{"compound": "Au2S", "space_group": "Pn-3m", "method": "r2SCAN+rVV10", "remark": "with spin-orbit coupling", "energy above competing phases [meV/atom]": 58}
{"compound": "LiZr3Co3SnBi2", "space_group": "No. 156", "method": "r2SCAN+rVV10", "energy above competing phases [meV/atom]": 37}
{"compound": "In2SnSe3", "space_group": "No. 164", "method": "r2SCAN", "remark": "with spin-orbit coupling", "energy above competing phases [meV/atom]": 122}
{"compound": "TmSiO", "space_group": "R-3m", "method": "r2SCAN", "energy above competing phases [meV/atom]": -2}
{"compound": "HgZn3Sb8", "space_group": "P21", "method": "r2SCAN+rVV10", "energy above competing phases [meV/atom]": 37}
{"compound": "TaV2 Laves phase", "space_group": "No. 227", "method": "r2SCAN", "energy above competing phases [meV/atom]": 15, "states at Fermi level [per eV per atom]": 1.72}
{"compound": "CuAu3Ga3AlTe8", "space_group": "P-4", "method": "r2SCAN+rVV10", "energy above competing phases [meV/atom]": 35}
{"compound": "ZrTi3N3", "space_group": "No. 8", "method": "r2SCAN", "energy above competing phases [meV/atom]": 33, "states at Fermi level [per eV per atom]": 0.46}
{"compound": "BiMnGeO5", "space_group": "Pbam", "method": "r2SCAN+U", "remark": "with spin-orbit coupling", "energy above competing phases [meV/atom]": 31}
{"compound": "ZnBe5O6", "space_group": "No. 157", "method": "r2SCAN", "energy above competing phases [meV/atom]": 39}
{"compound": "IrSi2", "space_group": "No. 225", "method": "r2SCAN", "energy above competing phases [meV/atom]": 58, "states at Fermi level [per eV per atom]": 0.31}
{"compound": "Pt2Ag2Be", "space_group": "P63/mmc", "method": "r2SCAN", "energy above competing phases [meV/atom]": 45}
{"compound": "TiPtPb", "space_group": "No. 216", "method": "r2SCAN", "remark": "with spin-orbit coupling", "energy above competing phases [meV/atom]": 60}
{"compound": "Ba3Th3Cu6Sb8", "space_group": "No. 146", "method": "r2SCAN+rVV10", "remark": "with spin-orbit coupling", "energy above competing phases [meV/atom]": 41}